Simulation summary

| compound | space group | functional | remark | ratio of bulk to shear moduli (K/G) | longitudinal sound velocity [km s⁻¹] | transverse sound velocity [km s⁻¹] | Debye velocity [km s⁻¹] | Debye temperature θD [K] | lower limit of lattice thermal conductivity [W m-1 K-1] |
|---|---|---|---|---|---|---|---|---|---|
| GaTiSbO6 | P4_2nm | r2SCAN meta-GGA | - | 1.95 | 8.01 | 4.42 | 4.93 | 667 | 1.9 |
| BaCaGeO4 | P21/m | r2SCAN meta-GGA | - | 2.41 | 4.62 | 2.39 | 2.67 | 315 | 0.82 |
| Ag3Mg4F12 | Im-3 | r2SCAN meta-GGA | metallic, and in good metals electrons carry most of the heat | 2.34 | 5.60 | 2.92 | 3.27 | 422 | 1.2 |
| CrPt4CuGa2 | P4/mmm | r2SCAN meta-GGA | metallic, and in good metals electrons carry most of the heat | 2.99 | 4.44 | 2.13 | 2.40 | 294 | 0.82 |
| YSc2Se | Cmcm | r2SCAN meta-GGA | metallic, and in good metals electrons carry most of the heat | 1.46 | 5.34 | 3.19 | 3.53 | 369 | 0.80 |
| Pt3GaO8 | R-3m | r²SCAN+rVV10 | metallic, and in good metals electrons carry most of the heat | 2.00 | 3.93 | 2.15 | 2.40 | 316 | 0.90 |
| Y3ScZn2 | Pmc21 | r2SCAN meta-GGA | metallic, and in good metals electrons carry most of the heat | 1.70 | 4.53 | 2.60 | 2.89 | 296 | 0.64 |
| Ca5BiP2 | I4/mcm | r²SCAN+rVV10 | - | 1.29 | 4.98 | 3.07 | 3.39 | 336 | 0.69 |
| TiFe4Sn | F-43m | r2SCAN meta-GGA | metallic, and in good metals electrons carry most of the heat | 1.73 | 5.69 | 3.25 | 3.61 | 448 | 1.2 |
| Hf2IrAu3 | P4mm | r2SCAN meta-GGA | metallic, and in good metals electrons carry most of the heat | 4.14 | 3.72 | 1.59 | 1.80 | 205 | 0.56 |
| Ba3Ag2Al4 | C2/m | r2SCAN meta-GGA | metallic, and in good metals electrons carry most of the heat | 2.18 | 3.59 | 1.91 | 2.14 | 205 | 0.43 |
| Ga2AlAsSe3 | Cm | r²SCAN+rVV10 | - | 1.61 | 4.26 | 2.48 | 2.75 | 284 | 0.62 |
| ZnNi4O8 | R-3m | r²SCAN+U | - | 1.95 | 6.40 | 3.53 | 3.93 | 534 | 1.6 |
| AgAl(SeO4)2 | P-3 | r2SCAN meta-GGA | - | 1.53 | 4.06 | 2.40 | 2.66 | 341 | 0.91 |
| SrY4Rh5 | P4/mmm | r2SCAN meta-GGA | metallic, and in good metals electrons carry most of the heat | 3.02 | 4.28 | 2.05 | 2.31 | 251 | 0.62 |
| PtVS2 | P6_3/mmc | r2SCAN meta-GGA | metallic, and in good metals electrons carry most of the heat | 1.90 | 5.44 | 3.03 | 3.37 | 402 | 1.0 |